GaAlN2 in P3m1, -1% uniaxial strain along [11-20] / HSE06 / computed smallest valence-to-conduction band gap at the same k-point: 4.203 eV
Ti₂SiGe in Pmmm, under uniaxial strain of -1% in the [001] direction / LDA / computed electronic band gap: 0.00 eV